Simulation summary

According to r²SCAN, NbAs2 (C2/m) (started as C2/m) has a bulk modulus of 135 GPa.

At the HSE06+D3 level, trigonal TiPt2S3Se3 (No. 156) (+0.8% biaxial strain parallel to (0001)) shows a strain normal to the (0001) plane of -1.097 %.